Calculated properties

ordered Ga₀.₅Al₀.₅N (010) (Cm, #8), slab thickness = 7.9 Å by PBE+D3 => E_vac − E_VBM 5.73 eV
BeCl₂ (beryllium chloride) (P3̄m1, #164), isolated sheet, 2 layers thick by HSE06 => calculated VBM–CBM gap 7.32 eV
ordered Si₀.₅Ge₀.₅ (P2₁, #4), neutral Si vacancy (site 1 of 8), cell size N_atoms = 32 by r²SCAN => mean outward displacement of first-shell atoms from the defect site -0.130 angstrom, greatest distance moved by any host atom 0.232 angstrom
Al2AsP (P-4m2) by GW (G0W0 from PBE) => calculated VBM–CBM gap 1.85 eV